Calculated properties

1. Nb2MnB2 in P4/mbm: r²SCAN nearest-neighbour B–B distance 1.83 Å, first-neighbor distance r(Mn–B) 2.40 Å, first-neighbor distance r(Nb–B) 2.41 Å
2. K3Ac2NpSe6 in C2/m: r2SCAN+rVV10 first-neighbor distance r(Np–Se) 2.99 Å, first-neighbor distance r(Ac–Se) 3.11 Å, first-neighbor distance r(K–Se) 3.31 Å